DFT results

adsorbed-state dissociation Ni(CH3CH(CH3)NCHCHNC(CH3)CH3)* → Ni* + CH3CH(CH3)NCHCHNC(CH3)CH3* on NiAl(110) terminated by both Al and Ni by r2SCAN+rVV10//rev-vdW-DF2 (remark: this method puts whole depositions too far uphill) -> surface reaction energy ΔE, each adsorbate in its own cell 0.23 eV
otherwise clean Si(001)-(2×1) with one Sn substituent in the nearest equivalent top site unbonded to the site, reaction Cl* + H* → HCl(g) (recombinative desorption) at the two atoms of one dimer (Si-Cl and Si-H), surface supercell of 2.36 nm² by r2SCAN+rVV10 (remark: not checked against measurements) -> reaction energy with products at infinite separation 2.88 eV
Cu(111) (clean surface), reaction Ru(tmm)(CO)3 → Ru(tmm)(CO)2* + CO* (Ru(tmm)(CO)3 = tricarbonyl(trimethylenemethane)ruthenium) at a full inhibitor layer of methanethiol (bound by MeSH → CH3S* + ½ H2; 6.1 per nm²), less one molecule per cell,, supercell area of 1.48 nm² by r2SCAN+rVV10 (remark: not checked against measurements; a spectator ligand has slipped on or left its metal; the inhibitors move aside, over an unknown barrier) -> ΔEr for forming the adsorbed products from the non-interacting reactants 0.52 eV
amorphous SiO2 network averaging 1/6 OH group per Si atom (model stoichiometry Si36O75H6), reaction Si-O + H2 → Si-H + H-O of one molecule with one Si-O bond, representative scissile bond of 1.61 Å, attacked Si center 4-fold coordinated by O, departing O 2-fold by Si with a bond angle of 134° by r2SCAN on r2SCAN+rVV10 geometries (remark: the same calculation in r2SCAN+rVV10 missed its lab check on reaction energies; the glass is a bond-switching model) -> reaction energy ΔE referenced to the isolated molecule and the bare glass, negative if favorable 1.56 eV